{"compound": "B1 InN", "system": "neutral missing In atom (v_In), In-rich limit, 32-atom supercell", "method": "PBE", "E_form [eV]": 3.53}